the gas-phase dissociative electron attachment e⁻ + TiCpH → TiH + Cp⁻ / CCSD(T)//ωB97X-D3(BJ) (remark: not checked against measurements) / 0 K thermochemical limit for the reaction: 2.88 eV
gas-phase EI fragmentation pathway InFI$_{2}$ + e⁻ → InI$_{2}$ + F⁺ + 2e⁻ / PBE0-D3(BJ)//ωB97X-D3(BJ) (remark: not checked against measurements) / 0 K thermochemical limit for the reaction: 21.70 eV